Calculated properties

1. amorphous phase of InGaZnO4 (3 K/ps quench), O atom (neighbours Zn at 1.91 Å (which has 4 O), Zn at 1.97 Å (4 O), In at 2.02 Å (6 O)), quench 2, defect-free, rearranged to lower energy, 1 eV broadening, energies calibrated to expt. ZnO peak: r2SCAN with half a core hole (remark: such values missed their lab check; a learned potential made the glass) O K-edge XANES peak energy (peak 5 of 5) 546.6 eV